Simulation summary

1. F-terminated diamond (110) with a NbAl3 overlayer: r2SCAN with HSE06 band edges (remark: this method failed its lab check) n-type barrier height 2.25 eV, p-type barrier height 3.05 eV
2. CuAu3 (111) [Pm-3m]/SiC2N4 (111) [Pn-3m]: r2SCAN+rVV10 (remark: this method failed a lab check: work of separation) work of separation 0.59 J m⁻²
3. ZnO (10-10) with an Er overlayer: r2SCAN meta-GGA interfacial energy γ -9.55 J m⁻²
4. InAlAs2 (001) with a Hf2Ga overlayer: r2SCAN meta-GGA interfacial energy γ 0.12 J m⁻²